Simulation summary

r2SCAN+rVV10 predicts that orthorhombic DyGdS₂Cl₂ (space group Pmm2) has an electron effective mass m* of 7.80 m_0.

r2SCAN+rVV10 predicts that C5HF4N (space group Pnma) has an electron effective mass m* of 2.90 m_0.

r2SCAN meta-GGA predicts that hexagonal NbKS₂ (space group P6₃/mmc) has an electron effective mass m* of 0.86 m_0.

r2SCAN+rVV10 gives CIF3 (space group Cmce) an electron effective mass m* of 7.30 m_0.

r2SCAN meta-GGA predicts that monoclinic CsH₅P₂O₈ (space group P2₁/c) has an electron effective mass m* of 0.51 m_0.

r2SCAN+rVV10 gives monoclinic HgRa₂O₂I₂ (space group C2/m) an electron effective mass m* of 0.40 m_0.

r2SCAN+U gives NiInTeO6 (space group P42nm) an electron effective mass m* of 3.10 m_0.

r2SCAN+U gives Ba3YMo2O9 (space group C2/m) an electron effective mass m* of 3.90 m_0.

r2SCAN+U+rVV10 predicts that triclinic MnCuCsBr₆ (space group P1) has an electron effective mass m* of 14.00 m_0.

r2SCAN+rVV10 predicts that triclinic C₁₀H₂₀O₇ (space group P1̄) has an electron effective mass m* of 1.20 m_0.

r2SCAN meta-GGA predicts that spinel Rh₄FeCuS₈ has an electron effective mass m* of 6.30 m_0.

r2SCAN meta-GGA gives monoclinic Fr₂SiB₄O₉ (space group C2) an electron effective mass m* of 0.50 m_0.

r2SCAN+rVV10 gives monoclinic ordered Cs₀.₄Li₀.₆Br (space group C2/m) an electron effective mass m* of 0.39 m_0.

r2SCAN meta-GGA gives orthorhombic ordered Cs₀.₅Li₀.₅PO₃ (space group Fdd2) an electron effective mass m* of 0.52 m_0.

r2SCAN+rVV10 predicts that K2Pr4O2Cl9 (space group P21/m) has an electron effective mass m* of 4.00 m_0.

r2SCAN meta-GGA gives orthorhombic AlCuTeSe (space group I2₁2₁2₁) an electron effective mass m* of 0.19 m_0.